First-principles data

MgHg2S3 (Cmc2_1) | r²SCAN+rVV10 | Ps 54.5 μC/cm2 | upper-bound estimate of the polarization reversal barrier Eb 93.9 meV per atom | polar well depth ΔE per atom (upper bound) 93.9 meV per atom | upper bound on the ideal switching field 20.4 MV/cm | energy difference ΔE (non-polar reference minus polar structure) 93.9 meV per atom
Li3MnO4 (lithium manganate(V)) (Pmn2_1) | r²SCAN+U | Ps 90.4 μC/cm2 | upper-bound estimate of the polarization reversal barrier Eb 47.3 meV per atom
PbZrO3 (lead zirconate) (Pba2) | r2SCAN | Ps 43.2 μC/cm2 | upper-bound estimate of the polarization reversal barrier Eb 2.5 meV per atom | polar well depth ΔE per atom (upper bound) 2.5 meV per atom | upper bound on the ideal switching field 0.9 MV/cm | energy difference ΔE (non-polar reference minus polar structure) 2.5 meV per atom
Ca3Sn2O7 (Cmc2_1) | r2SCAN | Ps 11.8 μC/cm2 | upper-bound estimate of the polarization reversal barrier Eb 33.1 meV per atom | polar well depth ΔE per atom (upper bound) 33.1 meV per atom | upper bound on the ideal switching field 53.0 MV/cm | energy difference ΔE (non-polar reference minus polar structure) 33.1 meV per atom
Ca2ZnAs2 (Cmc2_1) | r2SCAN | Ps 12.9 μC/cm2 | upper-bound estimate of the polarization reversal barrier Eb 63.3 meV per atom | polar well depth ΔE per atom (upper bound) 63.3 meV per atom | upper bound on the ideal switching field 51.1 MV/cm | energy difference ΔE (non-polar reference minus polar structure) 63.3 meV per atom
Bi2GeO5 (Cmc21) | r2SCAN | Ps 31.8 μC/cm2 | upper-bound estimate of the polarization reversal barrier Eb 25.5 meV per atom | polar well depth ΔE per atom (upper bound) 25.5 meV per atom | upper bound on the ideal switching field 13.4 MV/cm | energy difference ΔE (non-polar reference minus polar structure) 25.5 meV per atom
α-strontium aluminate | r2SCAN | Ps 3.8 μC/cm2 | upper-bound estimate of the polarization reversal barrier Eb 9.9 meV per atom | polar well depth ΔE per atom (upper bound) 9.9 meV per atom | upper bound on the ideal switching field 67.4 MV/cm | energy difference ΔE (non-polar reference minus polar structure) 9.9 meV per atom
LiTaO3 (lithium tantalate) (R3m) | r2SCAN | Ps 72.6 μC/cm2 | upper-bound estimate of the polarization reversal barrier Eb 62.7 meV per atom | polar well depth ΔE per atom (upper bound) 62.7 meV per atom | upper bound on the ideal switching field 17.5 MV/cm | energy difference ΔE (non-polar reference minus polar structure) 62.7 meV per atom; vs measured: LiTaO3 (phase not stated): spontaneous polarisation = 50 μC/cm² (single crystal, congruent-grown)